Simulation summary

PtSn2TiS8 [P-3m1], In dopant on a Sn site, sublattice concentration 1/6
functional: SG4
remark: doubtful: it includes the strain energy of another functional's geometry
substitution energy: 0.76 eV

W2GaCuO8 [C2/c], F dopant on an O site (next to 1 Cu and 2 W), sublattice concentration 1/32
functional: PBEsol
substitution energy: 0.56 eV

TiV7 [R-3m], Hf substituting for Ti, 1 in 4
functional: PBEsol
substitution energy: 0.53 eV

Nb2Ti4CN5 [C2/m], Cl dopant on a N site (site 3 of 3), sublattice concentration 1/15
functional: TM
remark: doubtful: it includes the strain energy of another functional's geometry
substitution energy: 3.55 eV

skippenite (Bi2Se2Te), I dopant on a Se site, sublattice concentration 1/14
functional: PBEsol+D3(BJ)
remark: doubtful: it includes the strain energy of another functional's geometry
substitution energy: -0.09 eV

SrBa2Cl6 [P-62m], I dopant on a Cl site (12-fold site), sublattice concentration 1/36
functional: HSE06
substitution energy: 1.64 eV

SnSi2Ge3 [Pmm2], Al substituting for Sn (site 2 of 2), 1 in 8
functional: PET-OMat-S (machine-learned potential)
substitution energy: -0.14 eV

Nb3Ir [Pm-3n], Zr substituting for Ir, 1 in 8
functional: r²SCAN
remark: doubtful
substitution energy: 2.84 eV

AuBaGe [P6_3/mmc], Zn dopant on an Au site, sublattice concentration 1/8
functional: BLYP
remark: doubtful: it includes the strain energy of another functional's geometry
substitution energy: 0.39 eV

In2RhS4 [Imma], P dopant on a S site (next to 3 In and 1 Rh), sublattice concentration 1/16
functional: PET-OMAD-S (machine-learned potential)
substitution energy: 0.78 eV

AlInZrHf [P4mm], Ge dopant on an Al site, sublattice concentration 1/8
functional: HSE06
remark: doubtful: it includes the strain energy of another functional's geometry
substitution energy: -0.26 eV

SbS2 [C2/m], Sn dopant on a Sb site (site 2 of 2), sublattice concentration 1/12
functional: optB88-vdW
remark: doubtful: it includes the strain energy of another functional's geometry
substitution energy: 0.00 eV

Ga4AgSr2Ge3 [C222], In dopant on a Ga site (site 2 of 3), sublattice concentration 1/12
functional: r²SCAN
substitution energy: 0.32 eV

PtSTe [Pm], P dopant on a Te site (site 1 of 4), sublattice concentration 1/8
functional: rVV10
substitution energy: 0.09 eV

InSc3Y2N6 [Pmmm], Si dopant on an In site, sublattice concentration 1/4
functional: rev-vdW-DF2
remark: doubtful: it includes the strain energy of another functional's geometry
substitution energy: -0.58 eV

AgCuAu2Sn2 [C2/m], Cd substituting for Ag, 1 in 6
functional: PBEsol
substitution energy: 0.09 eV

Pb7S2Se3Te2 [P-1], Cl dopant on a Se site (site 1 of 2), sublattice concentration 1/6
functional: BLYP
remark: doubtful: it includes the strain energy of another functional's geometry
substitution energy: -0.32 eV

SiO2 [I-42d], Mg substituting for Si, 1 in 16
functional: HSE06
remark: doubtful: it includes the strain energy of another functional's geometry
substitution energy: 7.86 eV

keithconnite (Pd20Te7), Ga dopant on a Pd site (site 1 of 4), sublattice concentration 1/20
functional: PET-MAD-S 1.6 (machine-learned potential)
substitution energy: -0.29 eV

Mg3BN3 [P4/mmm], Pb dopant on a B site, sublattice concentration 1/8
functional: PBEsol
substitution energy: 6.70 eV

CuAu-ordered AlCuSe2, Pb dopant on a Cu site, sublattice concentration 1/8
functional: vdW-DF2
remark: doubtful: it includes the strain energy of another functional's geometry
substitution energy: 0.80 eV

NbVO5 [C2/m], Ti substituting for Nb, 1 in 6
functional: rVV10
substitution energy: 1.45 eV

Bi4RhLa2 [P-4m2], Si dopant on a Bi site (site 2 of 3), sublattice concentration 1/16
functional: r2SCAN+SOC
remark: doubtful: it includes the strain energy of another functional's geometry
substitution energy: 1.41 eV

γ-Ti3O5, S dopant on an O site (site 1 of 3), sublattice concentration 1/20
functional: PBEsol
substitution energy: 4.06 eV

Fe3Ge [Pm-3m], Co dopant on a Ge site, sublattice concentration 1/8
functional: r²SCAN
substitution energy: 0.77 eV

WTaSi4 [C2/m], Sb dopant on a Si site (next to 5 Si, 4 Ta and 1 W), sublattice concentration 1/24
functional: HSE06
substitution energy: 1.61 eV

NbMo3S3Se5 [Cm], N substituting for S (next to 2 Mo and 1 Nb), 1 in 6
functional: LDA
remark: doubtful: it includes the strain energy of another functional's geometry
substitution energy: 1.22 eV

La2BiO2 [I4/mmm], H substituting for O, 1 in 10
functional: SevenNet-0 (machine-learned potential)
substitution energy: 4.30 eV

Pb4CaS5 [I4/m], Sb dopant on a Pb site, sublattice concentration 1/12
functional: PBEsol
substitution energy: 1.43 eV

Ba6IrPt2 [R-3], La substituting for Ba, 1 in 24
functional: vdW-DF-C09
remark: doubtful: it includes the strain energy of another functional's geometry
substitution energy: -0.55 eV

L12 Cu3Au [Pm-3m], Pt dopant on an Au site, sublattice concentration 1/8
functional: r²SCAN
remark: doubtful
substitution energy: -0.68 eV

Rh6ScAs4 [P-6m2], Sb dopant on an As site (9-fold site), sublattice concentration 1/12
functional: OFR2
remark: doubtful: it includes the strain energy of another functional's geometry
substitution energy: 0.43 eV